Simulation summary

Pt₆Ag₂B in Fm-3m / optB86b-vdW / volume 15.0 Å³/atom